| crystal | space group | system | functional | remark | result |
|---|---|---|---|---|---|
| α-La2S3 | - | (201) surface, terminated by La (out of LaS) over a half layer of S, S (out of LaS), S, La (out of LaS), S, a half layer of S, S (out of LaS) and 4 La | r2SCAN+rVV10 | - | specific surface energy 0.79 J/m² |
| K2Ca6Si4O15 | #13 | V_O defect, 4g site at (0.29, 0.49, 0.99), under growth conditions most favorable to the defect | r2SCAN with HSE06 band edges | further charges may be stable | energy of formation for net charge +2 with the electron chemical potential at the VBM -6.22 eV; energy of formation for net charge +1 with the electron chemical potential at the VBM -1.99 eV; energy of formation for net charge 0 with the electron chemical potential at the VBM 1.43 eV |
| La2MoO6 | I41/acd | O vacancy, site 16e at 0.24 0 0.25 | r2SCAN with HSE06 band edges | further charges may be stable | (2+/+) thermodynamic transition level above the valence band edge 2.84 eV; (2+/+) thermodynamic transition level below the conduction band edge 1.16 eV |
| AuInS | #14 | In_S defect | HSE06 hybrid DFT | further charges may be stable | (3+/2+) thermodynamic transition level above the valence band edge 0.66 eV; (3+/2+) thermodynamic transition level below the conduction band edge 0.72 eV; (2+/+) thermodynamic transition level above the valence band edge 0.76 eV; (2+/+) thermodynamic transition level below the conduction band edge 0.63 eV; (+/0) thermodynamic transition level above the valence band edge 1.04 eV; donor ionization energy (+/0) 0.34 eV |
| wolframite-type InVO4 | #13 | v_O defect, on the 4g position, fractional coordinates 0.29, 0.4, 0.04 | r2SCAN with HSE06 band edges | further charges may be stable | ZPL (h⁺ capture at q = +1) 2.42 eV; dFC (hole capture, initial charge state +1) 0.68 eV; average phonon energy ⟨ħω⟩ for hole trapping at a defect of charge +1 77 meV; HR factor S, lower limit (h⁺ capture, charge state +1) 8.8; classical barrier ΔEb for non-radiative hole capture in the +1 charge state 1.12 eV; vertical emission energy for radiative hole capture by the +1 state 1.75 eV |
| SeS | Fddd | (133) surface, ending in SeS over SeS and SeS, from the bulk band edges | r2SCAN+rVV10 | - | EA 3.94 eV |
| BaY2S4 | #62 | neutral V_Y defect, Wyckoff position 4c at (0.07, 0.25, 0.39), Y-rich limit | r2SCAN+rVV10 | - | formation energy 9.64 eV |
| celestine (SrSO4) | #62 | Cu_i defect | r2SCAN with HSE06 band edges | further charges may be stable | (2+/+) thermodynamic transition level above the valence band edge 1.70 eV; (2+/+) thermodynamic transition level below the conduction band edge 6.39 eV; (+/-) thermodynamic transition level above the valence band edge 5.20 eV; (+/-) thermodynamic transition level below the conduction band edge 2.89 eV |
| MnIn4SnS8 | #160 | (10-11) surface, terminated by In over 4 S | r2SCAN meta-GGA | - | work function Φ 6.10 eV |
| SrCaZnSbAs | Cmc21 | (100) surface, ending in SrCaZnSbAs over SrCaZnSbAs | r2SCAN+rVV10 | - | specific surface energy 0.93 J/m² |
| layered perovskite Sr2RuO4 | - | single aluminum impurity atom | r2SCAN meta-GGA | it replaces Ru | heat of solution ΔH_sol at the solubility limit -0.05 eV; volume change of the host lattice -5.5 Å³ per solute atom |
| perovskite BiInO3 | #33 | In_i defect | HSE06 hybrid DFT | - | (3+/+) thermodynamic transition level above the valence band edge 2.62 eV; (3+/+) thermodynamic transition level below the conduction band edge 1.56 eV |